Formula; Space group; Case; Theory; Remark; Result
single interstitial In atom in a-HfO2; -; charge +3, Fermi level at mid-gap, mean over cells' lowest sites; PBEsol on r²SCAN geometries; "not checked against measurements; a learned potential made the glass; the glass settled further in some cells"; "solution energy (against bulk In) 0.61 eV; solution energy (against a free In atom) -2.11 eV"
hexagonal TaB2; No. 191; Si at the Ta position (Si(Ta)); RPBE on r²SCAN geometries; not checked against measurements; solution energy (against bulk Si and bulk Ta) 4.04 eV
GeS2 with an amorphous structure; -; one H2O molecule, at one cell's lowest site, centred 1.95 Å from the nearest atom of the undisturbed glass, closest contact O to Ge 1.94 Å; r²SCAN on r²SCAN+rVV10 geometries; "not checked against measurements; a learned potential made the glass; bonds of the glass change"; solution energy (from the free gas, negative if bound) -0.65 eV
CoSi2; Fm-3m; Be on Co's site; r2SCAN; not checked against measurements; solution energy (against bulk Be and bulk Co) 1.23 eV
Pd2Si; P-62m; Ni on Pd's site, the lowest of the inequivalent sites; optB86b-vdW on r²SCAN geometries; not checked against measurements; solution energy (against bulk Ni and bulk Pd) 0.28 eV
hexagonal Ti3SiC2; No. 194; Pd at the Si position (Pd(Si)); optB86b-vdW on r²SCAN geometries; not checked against measurements; solution energy (against bulk Pd and bulk Si) 0.63 eV
cubic Al2Au; No. 225; Mo at the Au position (Mo(Au)), rich limits set by the pure elements or spontaneous vacancies, ignoring other compounds; r2SCAN; not checked against measurements; "solution energy (Au-rich, Mo from bulk Mo) 3.31 eV; solution energy (Al-rich, Mo from bulk Mo) 1.86 eV"
hexagonal TiB2; No. 191; Bi at the Ti position (Bi(Ti)), rich limits set by the pure elements or spontaneous vacancies, ignoring other compounds; RPBE on r²SCAN geometries; "not checked against measurements; may not be converged with the cell's size"; "solution energy (Ti-rich, Bi from bulk Bi) 10.27 eV; solution energy (B-rich, Bi from bulk Bi) 7.16 eV"
hexagonal NbN; No. 187; Re at the Nb position (Re(Nb)), rich limits set by the pure elements or spontaneous vacancies, ignoring other compounds; RPBE on r²SCAN geometries; not checked against measurements; "solution energy (Nb-rich, Re from bulk Re) 2.69 eV; solution energy (N-rich, Re from bulk Re) 0.78 eV"
orthorhombic TiSi2; No. 63; P at a vacancy trap on the Si sublattice, the lowest of the inequivalent Si sites, P next to 2 Si and 6 Ti, including the vacancy's formation, P taken from PH3 with release of H2, removed Si referred to the pure element; r²SCAN+rVV10 on rescaled r²SCAN geometries; not checked against measurements; "solution energy (without zero-point energy) -0.22 eV; solution energy (with zero-point energy from r2SCAN) -0.41 eV"
an extra Ni atom in amorphous Si4O5N2; -; charge 0, mean over cells' lowest sites; r2SCAN; "not checked against measurements; a learned potential made the glass"; "solution energy (against bulk Ni) 1.31 eV; solution energy (against a free Ni atom) -3.28 eV"
ZrC; Fm-3m; Si on C's site; r2SCAN; not checked against measurements; solution energy (against bulk Si and diamond) 2.77 eV